Simulation summary

1. W2S3Se, sheet: hybrid DFT (HSE06) (remark: doubtful) ionization energy 5.69 eV
2. CrTiNbN₃ (space group P3̄m1, no. 164): DFT (LDA) theoretical electronic band gap 0.00 eV
3. CuGaC₂O₆ (space group R3̄, no. 148): MACE-MPA-0 (machine-learned potential) elastic tensor component C11 188.8 GPa, elastic tensor component C12 82.09 GPa, elastic tensor component C13 50.61 GPa, elastic tensor component C33 111.3 GPa, elastic tensor component C44 -5.39 GPa
4. AsScSeTe₂ (space group R3m, no. 160): r2SCAN0 theoretical electronic band gap 0.92 eV
5. KH₂N (space group P4₂/ncm, no. 138): PBE+D3(BJ) low-frequency dielectric constant 10.4
6. ordered MgSe₀.₄Te₀.₆ (space group C2/m, no. 12): PET-OMAD-S (machine-learned potential) heat of formation -0.98 eV/atom
7. ZnTe (zinc telluride), ε_biax = +1% in the (111) plane: DFT (PBE) theoretical smallest direct gap 0.950 eV; vs experiment: unstrained ZnTe (cubic, F-43m): band gap 2.26 eV (300 K)
8. ordered Mg₀.₃₇₅Zn₀.₆₂₅S₀.₈₇₅Se₀.₁₂₅ (space group P3m1, no. 156): LAK theoretical smallest direct gap 2.768 eV
9. ordered Sn₀.₅Ge₀.₅Se₂ (space group P2/m, no. 10): PBE+D3(BJ) (remark: doubtful) DOS within ~0.2 eV of EF 0.137 states/eV per atom
10. ordered MgTe₀.₂₅Se₀.₇₅ (space group P4̄3m, no. 215): GLLB-SC harmonic mean of the directional hole effective masses 0.585 m_0
11. Se (selenium) (space group P3₁21, no. 152), ε_biax = +1.5% in the (0001) plane: PBE+D3(BJ) E_strained − E_unstrained 0.835 meV atom⁻¹, half-trace of the in-plane stress tensor (compression negative) 0.408 GPa
12. BaSrNb2O6 (space group P4/mmm): DFT (r2SCAN) heat of formation -3.16 eV/atom
13. Mo (space group Im-3m): optB88-vdW elastic tensor component C44 96.33 GPa, νH 0.311, longitudinal wave speed cL in a polycrystal 6.413 km s⁻¹, transverse elastic wave velocity in the polycrystal 3.361 km s⁻¹, Debye temperature (elastic) 446.4 K; vs experiment: C44 110 GPa (bcc), Poisson's ratio 0.307, longitudinal speed of sound 6300 m/s (typical value), transverse speed of sound 3.4 km/s (293 K), Debye temperature 450 K (low-temperature value)
14. TiTaSi₂ (space group P4/mmm, no. 123): PET-OMat-S (machine-learned potential) Hill-averaged shear modulus GH 40.62 GPa, Hill Young's modulus EH 110.6 GPa, elastic tensor component C11 190.1 GPa, elastic tensor component C12 165.3 GPa, elastic tensor component C13 41.45 GPa, elastic tensor component C33 324.4 GPa
15. WNi₂Si₃ (space group Pmc2₁, no. 26): DFT (PBE) largest atomic spin magnetic moment 0.000 μ_B
16. ordered Al₀.₂₅In₀.₇₅As (space group Cm, no. 8): DFT (r2SCAN) atomic volume 27.0 A^3/atom